Simulation summary

crystal  space group  case  method  remark  E_form [eV per atom]  measured
KBaAs  No. 189  -  r2SCAN  -  -0.9  -
GaBN₂  No. 51  -  MACE-MPA-0 (machine-learned potential)  doubtful: it includes the strain energy of another functional's geometry  -0.5  -
Mn₂CuGaN  No. 123  -  PET-OMat-S (machine-learned potential)  not the ground state  -0.1  -
AgNi₈CuSn₂  No. 156  -  PBEsol  -  0.0  -
PdAu₈  No. 139  -  SG4  -  0.0  -
Hf₄Ru₃Co  No. 47  -  PET-OMat-S (machine-learned potential)  -  -0.7  -
AlBiS  No. 36  -  r2SCAN  -  -0.6  -
Gd3Co2Zn  P4/mmm  -  PET-OMat-S (machine-learned potential)  -  -0.2  -
NbNi₂Al₃  No. 123  -  rMS-RPBEl  -  -0.6  -
CsNa₂Cl₃  No. 164  -  RPA@r2SCAN  doubtful: it includes the strain energy of another functional's geometry  -2.1  -
Sc4CoCu3  P4/mmm  -  r2SCAN+rVV10  -  -0.3  -
Au₅Sn  No. 155  -  SCAN  doubtful: it includes the strain energy of another functional's geometry  0.0  formation enthalpy = -34.8 kJ/mol (ζ′, hcp)
Al₇PBi₂Sb₄  No. 160  -  PBEsol  -  -0.1  -
SrRu2GeAs  Fmm2  Fmm2 order  vdW-DF3-opt1  doubtful: it includes the strain energy of another functional's geometry  -0.6  -
CrMn8  I4/mmm  -  GAM  doubtful: a missing or small moment may come from starting with too little spin, or none  0.6  -
Ba3CdO4  Amm2  -  HSE06  -  -2.2  -
KBiHf2O6  R3  -  revTPSS  doubtful: it includes the strain energy of another functional's geometry  -2.7  -
LuAg2O4  I41/a  -  N12  doubtful: it includes the strain energy of another functional's geometry  -1.2  -
Zn₇Al₃  No. 12  -  HSE06  -  0.0  -
Ti₄MoCN₂  No. 187  -  PBEsol  -  -1.1  -
Al₂TeO₆  No. 162  -  RPA@r2SCAN  -  -2.4  -
Ti₄Ga₂GeC  No. 164  -  PBEsol  -  -0.6  -
HfW₂O₈  No. 164  -  vdW-DF2  -  -2.9  -
Li₂AlGaTe₄  No. 7  -  HSE06  -  -0.8  -
ScGe₃S₆H₃  No. 160  -  MACE-MPA-0 (machine-learned potential)  -  -0.3  -
Mg₅Ru₄In  No. 123  -  PBEsol  -  0.2  -
CuGeSe2  R-3m  -  PET-OMAD-S (machine-learned potential)  -  -0.1  CuGeSe2 (phase not stated): formation enthalpy = -129 kJ/mol, or -0.334 eV/atom (298 K, EMF)
In₂Ge  No. 225  -  PET-MAD-S 1.6 (machine-learned potential)  -  0.1  -
RhPdNi₂Si₂  No. 99  -  PET-OMat-S (machine-learned potential)  -  -0.7  -
Ti₃NO₂  No. 164  -  r2SCAN  -  -2.4  -
Al₂NiCu₂  No. 139  -  RPA@PBEsol  doubtful: it includes the strain energy of another functional's geometry  -0.4  -
Y₃As₂Bi  No. 164  P-3m1 order with 17% unlike pairs  r2SCAN  -  -1.6  -